| crystal | symmetry | case | method | remark | basal-plane resistivity due to electron-phonon scattering at room temperature [μΩ cm] | phonon-limited resistivity along the c axis at room temperature [μΩ cm] | electron-phonon mass enhancement parameter λ | conduction-electron mean free path at room temperature [nm] |
|---|---|---|---|---|---|---|---|---|
| AgPtY2 | No. 123 | - | r2SCAN | - | 20.32 | 21.72 | 0.561 | 5.014 |
| BaPt3Cu2 | P6/mmm | - | r2SCAN | - | 20.36 | 16.74 | 0.209 | 14.32 |
| MoGeSi | I4mm | - | r2SCAN | doubtful | 22.60 | 15.49 | 0.091 | 33.41 |
| GaSc2 | No. 139 | - | PBEsol | - | 39.55 | 88.83 | 0.379 | 3.583 |
| Rh2SrGe2 | No. 139 | - | r2SCAN | - | 19.86 | 10.56 | 0.215 | 14.65 |
| GaCuMo4 | No. 97 | fixed Ta4CuGa cell | PBEsol | - | 144.4 | 86.11 | 0.667 | 1.968 |
| Sr4La | No. 166 | - | r2SCAN | doubtful | 66.86 | 86.03 | 0.269 | 6.358 |
| NbHf3C2N2 | No. 187 | - | r2SCAN | - | 32.90 | 32.21 | 0.392 | 7.001 |
| V5RhAl2 | P-4m2 | - | r2SCAN | doubtful | 80.56 | 163.5 | 0.355 | 3.444 |
| CuTiGe | No. 129 | fixed ZrCuGe cell | r2SCAN | - | 26.91 | 28.47 | 0.323 | 5.722 |
| NiAlGe | P4/nmm | - | r2SCAN | - | 13.42 | 22.53 | 0.346 | 8.604 |
| Al2ZnTi | No. 139 | - | r2SCAN | - | 18.55 | 18.46 | 0.382 | 5.684 |